Simulation summary

With HSE06, we obtain for a CoMoP2(10-10) slab in P6_3/mmc (thickness t = 14.2 Å) a calculated band gap of 0.00 eV. Calculations on a thin (0001)-oriented layer of TiCo3 (film thickness ~8 Å) with PBEsol yield a DOS near E_F (about ±0.2 eV) of 1.111 states/eV per atom, a spin polarisation in the vicinity of the Fermi level of -52.62 % and a maximum spin magnetic moment on a single atom of 1.367 μB. With PBEsol, we obtain for an Y2ScGe2(100) slab in P4/mbm (thickness t = 10.9 Å) an electron work function of 3.11 eV. Calculations on a Sc4AuSe3(010) slab in P2/c (thickness t = 7.7 Å) with optB88-vdW yield an electron work function of 3.18 eV. Calculations on a MgHg4STe4(100) slab in I-4m2 (thickness t = 4.5 Å) with r2SCAN+D3(BJ)-ATM yield a γ_surf of 0.24 J m-2. Calculations on the (100) surface of Mg2C3 in C2/m (18.6 Å film) with r2SCAN yield an IP of 4.05 eV. With DD-RSH-CAM, we obtain for SrAlNbO5 in C2/c a calculated largest E_g near the Fermi energy of 6.244 eV and a calculated occupied-unoccupied gap of 6.244 eV. Calculations on ordered LaIn0.5Ga0.5 in P4/mmm with PBEsol (remark: without LO-TO splitting) yield an ω_max(Γ) of 120 1/cm. With PBEsol, we obtain for the (100) surface of KNa2CrO4 in I-42m (5.7 Å film) a DOS near E_F (about ±0.2 eV) of 0.594 states/eV per atom, a spin polarisation in the vicinity of the Fermi level of 100 % and a maximum spin magnetic moment on a single atom of 0.749 μB. With r2SCAN, we obtain for Hf4Ta2NbC7 in C2/m a ΔE_f of -1.02 eV/atom. With r2SCAN, we obtain for Mg3ZrAu2 in Pmc2_1 (remark: doubtful: it includes the strain energy of another functional's geometry) a ΔE_f of -0.48 eV/atom. With HSE06, we obtain for Ru-site Fe (next to 7 Ru and 6 Si) in Ru5Si3 in Pbam (1-in-20 replacement) a DOS near E_F (about ±0.4 eV) of 0.370 states/eV per atom, a spin polarisation in the vicinity of the Fermi level of 1.39 %, a total spin magnetic moment of the cell of 3.272 μB and a maximum spin magnetic moment on a single atom of 3.264 μB. With PBEsol, we obtain for HfNbMnCo in F-43m an a of 6.143 Å. With PBEsol, we obtain for ScPt2Zn in I-4m2 a cell volume per atom of 15.4 Å3/atom. In the lab, NaGdSe2 (R-3m) shows a = 4.166, c = 20.82 Å (NaFeO2 type). With PBEsol, we obtain for NaGdSe2 in R-3m an a of 4.132 Å, a unit cell dimension c of 20.62 Å, a crystallographic density D_x of 5.527 g/cm³, a nearest-neighbor distance averaged over all atoms of 2.905 Å and a smallest interatomic separation of 2.869 Å. With WC, we obtain for a PtGe2(110) slab in Pnnm (thickness t = 12.7 Å) a DOS near E_F (about ±0.4 eV) of 0.340 states/eV per atom. Calculations on a neutral S-site vacancy (next to 1 Sn and 2 Th) in Rb2ThSnS4 in P2/m (32-atom host supercell, chemical potentials taken from the elemental phases) with r2SCAN+SOC yield a formation energy of 4.41 eV. With SCAN+rVV10, we obtain for a Pd2In3(11-20) slab in P-3m1 (thickness t = 6.8 Å) an electron work function of 4.52 eV. With HSE06, we obtain for a LiNbWO6(100) slab in P-42_1m (thickness t = 9.4 Å) an IP of 8.81 eV. With LDA, we obtain for Cs2PdTe2 in Immm a hole eff. mass (directional harmonic avg.) of 0.821 m₀. With r2SCAN, we obtain for Ge2Si5C5 in P3m1 a DOS near E_F (about ±0.4 eV) of 0.099 states/eV per atom. With r2SCAN, we obtain for Li4Ag3 in I4/mmm an a of 3.254 Å, a unit cell dimension c of 20.76 Å, a crystallographic density D_x of 5.311 g/cm³, a nearest-neighbor distance averaged over all atoms of 2.720 Å and a mean interatomic distance between lithium and its 14 nearest neighbouring atoms of 2.920 Å. Calculations on Ir-site In in IrAl3 in P6_3/mmc (with 12.5% indium) with LDA yield a DOS near E_F (about ±0.4 eV) of 0.243 states/eV per atom. Calculations on SrLaAuSTe2 in Cmcm with PBEsol yield a cell volume per atom of 27.9 Å3/atom.